Calculated properties

* monoclinic La2 Sc1 Se6 Y1 (P2_1/c, #14): r2SCAN+rVV10 rms displacement at 298 K (La, a) 0.114 Å, rms displacement at 298 K (La, b) 0.089 Å, rms displacement at 298 K (La, c) 0.116 Å, rms displacement at 298 K (Y, a) 0.099 Å, rms displacement at 298 K (Y, b) 0.089 Å, rms displacement at 298 K (Y, c) 0.100 Å
* α-SrSiO3 (C2/c): r2SCAN rms displacement at 298 K (O, a) 0.096 Å, rms displacement at 298 K (O, b) 0.097 Å, rms displacement at 298 K (O, c) 0.091 Å
* monoclinic B4 Ni1 O10 Y2 (P2_1/c, #14): r2SCAN+U rms displacement at 298 K (B, a) 0.057 Å, rms displacement at 298 K (B, b) 0.060 Å, rms displacement at 298 K (B, c) 0.058 Å, rms displacement at 298 K (O, a) 0.060 Å, rms displacement at 298 K (O, b) 0.065 Å, rms displacement at 298 K (O, c) 0.061 Å
* double perovskite Sr2SmNbO6: r2SCAN rms displacement at 298 K (Sr, a) 0.089 Å, rms displacement at 298 K (Sr, b) 0.089 Å, rms displacement at 298 K (Sr, c) 0.091 Å, rms displacement at 298 K (Sm, a) 0.069 Å, rms displacement at 298 K (Sm, b) 0.066 Å, rms displacement at 298 K (Sm, c) 0.070 Å
* Ag3NbTe2S2 (Cmm2): r2SCAN+rVV10 rms displacement at 298 K (Ag, a) 0.161 Å, rms displacement at 298 K (Ag, b) 0.169 Å, rms displacement at 298 K (Ag, c) 0.170 Å, rms displacement at 298 K (Nb, a) 0.100 Å, rms displacement at 298 K (Nb, b) 0.104 Å, rms displacement at 298 K (Nb, c) 0.109 Å
* DyCu4Al8 (I4/mmm): r2SCAN rms displacement at 298 K (Dy, c) 0.070 Å, rms displacement at 298 K (Dy, perpendicular to c) 0.067 Å, rms displacement at 298 K (Cu, c) 0.077 Å, rms displacement at 298 K (Cu, perpendicular to c) 0.086 Å, rms displacement at 298 K (Al, c) 0.085 Å, rms displacement at 298 K (Al, perpendicular to c) 0.076 Å
* trigonal Co2 F6 Zn1 (P-31m, #162): r2SCAN+U rms displacement at 298 K (Zn, c) 0.081 Å, rms displacement at 298 K (Zn, perpendicular to c) 0.081 Å, rms displacement at 298 K (Co, c) 0.098 Å, rms displacement at 298 K (Co, perpendicular to c) 0.076 Å, rms displacement at 298 K (F, c) 0.104 Å, rms displacement at 298 K (F, perpendicular to c) 0.096 Å
* triclinic K1 Li4 Nb1 O5 (P-1, #2): r2SCAN rms displacement at 298 K (Nb, a) 0.060 Å, rms displacement at 298 K (Nb, b) 0.067 Å, rms displacement at 298 K (Nb, c) 0.070 Å, rms displacement at 298 K (O, a) 0.087 Å, rms displacement at 298 K (O, b) 0.088 Å, rms displacement at 298 K (O, c) 0.091 Å
* MgMnGe2O6 (C2/c): r2SCAN+U rms displacement at 298 K (Mg, a) 0.087 Å, rms displacement at 298 K (Mg, b) 0.082 Å, rms displacement at 298 K (Mg, c) 0.073 Å, rms displacement at 298 K (Mn, a) 0.085 Å, rms displacement at 298 K (Mn, b) 0.073 Å, rms displacement at 298 K (Mn, c) 0.074 Å
* monoclinic Na2Cd(SeO4)2·2H2O (P2_1/c, #14): r2SCAN rms displacement at 298 K (O, a) 0.132 Å, rms displacement at 298 K (O, b) 0.139 Å, rms displacement at 298 K (O, c) 0.140 Å
* orthorhombic Be1 Cs2 Se2 (Cmmm, #65): r2SCAN+rVV10 rms displacement at 298 K (Cs, a) 0.225 Å, rms displacement at 298 K (Cs, b) 0.175 Å, rms displacement at 298 K (Cs, c) 0.186 Å, rms displacement at 298 K (Be, a) 0.188 Å, rms displacement at 298 K (Be, b) 0.156 Å, rms displacement at 298 K (Be, c) 0.170 Å
* rhombohedral Sb1 Se1 Te1 Tl1 (R3m, #160): r2SCAN+rVV10 rms displacement at 298 K (Tl, c) 0.152 Å, rms displacement at 298 K (Tl, perpendicular to c) 0.153 Å, rms displacement at 298 K (Sb, c) 0.149 Å, rms displacement at 298 K (Sb, perpendicular to c) 0.138 Å, rms displacement at 298 K (Te, c) 0.118 Å, rms displacement at 298 K (Te, perpendicular to c) 0.102 Å
* Na2Ta4O11 (R-3c): r2SCAN rms displacement at 298 K (Na, c) 0.152 Å, rms displacement at 298 K (Na, perpendicular to c) 0.133 Å, rms displacement at 298 K (Ta, c) 0.060 Å, rms displacement at 298 K (Ta, perpendicular to c) 0.067 Å, rms displacement at 298 K (O, c) 0.081 Å, rms displacement at 298 K (O, perpendicular to c) 0.085 Å
* orthorhombic Be1 S2 Zn1 (Pna2_1, #33): r2SCAN rms displacement at 298 K (S, a) 0.079 Å, rms displacement at 298 K (S, b) 0.079 Å, rms displacement at 298 K (S, c) 0.077 Å
* orthorhombic lanthanum yttrium oxide (Ibca, #73): r2SCAN rms displacement at 298 K (O, a) 0.084 Å, rms displacement at 298 K (O, b) 0.083 Å, rms displacement at 298 K (O, c) 0.084 Å
* CsPr(CO3)2 (P-1): r2SCAN rms displacement at 298 K (Cs, a) 0.123 Å, rms displacement at 298 K (Cs, b) 0.136 Å, rms displacement at 298 K (Cs, c) 0.139 Å, rms displacement at 298 K (Pr, a) 0.090 Å, rms displacement at 298 K (Pr, b) 0.093 Å, rms displacement at 298 K (Pr, c) 0.083 Å